SrBiO2I (Cmcm, no. 63) by DFT (r2SCAN) => vibrational free energy (50 K) 38 meV/atom, vibrational free energy (100 K) 33 meV/atom, vibrational free energy (200 K) 13 meV/atom, vibrational free energy (298 K) -17 meV/atom, vibrational free energy (600 K) -151 meV/atom, vibrational free energy (1000 K) -386 meV/atom